Formula  Case  Functional  Remark  d33,f (clamped film, out-of-plane) [pm/V]
wurtzite ZnO alloyed with Ca at 25% of the cation sites  film orientation (0001), +2% biaxial strain, single quasi-random Zn36Ca12O48 supercell, mono-domain  r2SCAN+rVV10  this method missed its lab check  15.40